DFT-HSE06 run on Tl2HfSe3 (P2_1/m, No. 11), 2D sheet, number of layers: 1 finished: average electron effective mass = 0.50 m_e
vdW-DF2 run on YCuZn (P-62m, No. 189), (10-10) surface plane, 6.1 Å thick finished: work function Φ = 3.42 eV
DFT-HSE06 run on LaPdSi (I4_1md, No. 109) finished: near-Fermi-level density of states (DOS, window half-width ≈ 0.2 eV) = 0.462 states/eV per atom
vdW-DF3-opt2 run on Ta3MoSi2 (Fmm2, No. 42), (110) surface plane, 6.5 Å thick finished: work function Φ = 4.38 eV
SevenNet-l3i5 (machine-learned potential) run on PdNiCu2 (R-3m, No. 166), (11-20) surface plane, 7.8 Å thick finished: specific surface energy = 1.61 J/m^2
DFT-HSE06 run on pirquitasite (silver zinc tin sulfide) (I-4, No. 82), lead-for-tin substitution (PbSn), 1/4 substitution (remark: doubtful: it includes the strain energy of another functional's geometry) finished: substitution energy E_sub = 1.19 eV
DFT-PBEsol run on MgScHfFe (P4mm), (110) surface, 10.8 Å film finished: computed band-gap energy = 0.00 eV
DFT-PBEsol run on Hf2Au2In (P4_2/mnm, No. 136) finished: bulk elastic modulus = 148 GPa